Calculated properties

formula & theory & remark & result \\
\hline
amorphous (Al$_{2}$O$_{3}$)$_{0.724}$(SiO$_{2}$)$_{0.276}$ & r2SCAN & a learned potential made the glass & dielectric constant κ (static) 7.81 \\
amorphous (HfO$_{2}$)$_{0.663}$(SrO)$_{0.284}$(Al$_{2}$O$_{3}$)$_{0.053}$ & r2SCAN with HSE06's shift & a learned potential made the glass & theoretical band gap energy by the Tauc method 5.52 eV; n (λ = 633 nm) 1.933 \\
amorphous (HfO$_{2}$)$_{0.626}$(La$_{2}$O$_{3}$)$_{0.227}$(TiO$_{2}$)$_{0.147}$ & r2SCAN with HSE06's shift & a learned potential made the glass & theoretical band gap energy by the Tauc method 4.60 eV; n (λ = 633 nm) 2.087 \\
amorphous (SiO$_{2}$)$_{0.974}$(B$_{2}$O$_{3}$)$_{0.026}$ & r2SCAN+rVV10 & a learned potential made the glass & mass density 2.239 g/cm³; tensile modulus 64.5 GPa; average cation coordination number 3.95; average bond distance 1.611 Å; E$_{form}$ -2.95 eV per atom \\
amorphous (Ta$_{2}$O$_{5}$)$_{0.527}$(TiO$_{2}$)$_{0.473}$ & r2SCAN & a learned potential made the glass & dielectric constant κ (static) 24.1 \\
amorphous Ge$_{29}$Te$_{47}$S$_{24}$ & r2SCAN & a learned potential made the glass & dielectric constant κ (static) 18.8 \\
amorphous Si49B21Al15Ti15 oxide & r2SCAN & a learned potential made the glass & dielectric constant κ (static) 5.45 \\
amorphous (GeO$_{2}$)$_{0.89}$(TiO$_{2}$)$_{0.11}$ & r2SCAN with HSE06's shift & a learned potential made the glass & theoretical band gap energy by the Tauc method 5.14 eV; n (λ = 633 nm) 1.680 \\
amorphous Ti50Si24La13Nb13 oxide & r2SCAN with HSE06's shift & a learned potential made the glass & theoretical band gap energy by the Tauc method 4.18 eV; n (λ = 633 nm) 2.090 \\
amorphous Al87Sr13 oxynitride with 21% N & r2SCAN & a learned potential made the glass & dielectric constant κ (static) 10.2 \\
amorphous As$_{41}$Se$_{46}$S$_{13}$ & r2SCAN with HSE06's shift & a learned potential made the glass; this method failed a lab check: Tauc gap, between like materials & theoretical band gap energy by the Tauc method 1.70 eV \\
amorphous Si$_{0.71}$Mg$_{0.24}$La$_{0.05}$O$_{0.645}$N$_{0.727}$ & r2SCAN+rVV10 & a learned potential made the glass & mass density 3.121 g/cm³; tensile modulus 153 GPa; average cation coordination number 4.33; average bond distance 1.875 Å; E$_{form}$ -1.98 eV per atom \\